DFT results

SiH4_ads + I_ads → SiH3_ads + HI_ads on the Si-terminated tetragonal MoSi2(112) surface pre-covered by 5.6 iodine atoms per square nanometre, A = 1.24 nm²; RPBE//rev-vdW-DF2 (remark: the surface itself rearranges; the layer rearranges into a higher form than its reference, and a lower one may exist; the search may have missed a lower arrangement of the layer); E_TS − E_IS, with the reactants adsorbed separately as the initial state: 1.92 eV
the reaction Rh(acac)(cod)* + H* → Rh(cod)* + Hacac* on Rh(211) precovered with 11.2 H per nm², 1.78 nm² cell, Hacac: acetylacetone (enol), acac: acetylacetonate, cod: 1,5-cyclooctadiene; rev-vdW-DF2 (remark: this method missed its lab check on clean surfaces' barriers; the barrier may be too high, as the path starts above the reactants' lowest state; the barrier may be too low, as DFT didn't follow the whole path; DFT didn't follow the whole path); E_TS − E_IS, with the reactants adsorbed separately as the initial state: 1.27 eV
step from cyclo[C(CH)CCCHCH(O)]* and O* (initial state) to cyclo[C(CH)CCCCH(O)]* and OH* (final state) on the Ir(100) facet; optB88-vdW//rev-vdW-DF2 (remark: the same calculation in rev-vdW-DF2 missed its lab check); E_TS − E_IS, with the reactants adsorbed separately as the initial state: 1.56 eV
reaction Zr(CH3O)(MeCp)2(CH3)* + H* → Zr(CH3O)(MeCp)(CH3)* + MeCpH* on Al-terminated D023-ZrAl3(110), MeCpH: 1-methylcyclopentadiene; rev-vdW-DF2 (remark: this method missed its lab check; the path may rise further; only an estimate, as no saddle converged); E_TS − E_IS, with the reactants adsorbed separately as the initial state: 1.56 eV
dmap* + CH3CH2OH* → Hdmap* + CH3CH2O* on Cu(111), Hdmap: 1-dimethylamino-2-propanol, dmap: 1-dimethylamino-2-propoxide; optB88-vdW//rev-vdW-DF2 (remark: the same calculation in rev-vdW-DF2 missed its lab check); E_TS − E_IS, with the reactants adsorbed separately as the initial state: 0.19 eV